## trigonal GaMnInH<sub>6</sub> (space group #149)
MS2 results
maximum local spin moment: 0.942 μ_B

## rhombohedral FeCdC<sub>2</sub>O<sub>6</sub> (space group #148)
BEEF-vdW results
maximum local spin moment: 3.623 μ_B

## monoclinic Pb<sub>2</sub>FeMn<sub>3</sub>F<sub>12</sub> (space group #5)
PBE0 results
maximum local spin moment: 4.455 μ_B

## monoclinic Cu<sub>5</sub>AgNi<sub>2</sub> (space group #12), +2% biaxial strain in the (010) plane
GGA-PBEsol results
maximum local spin moment: 0.000 μ_B
mean in-plane stress σ<sub>∥</sub> (positive = tensile): 5.523 GPa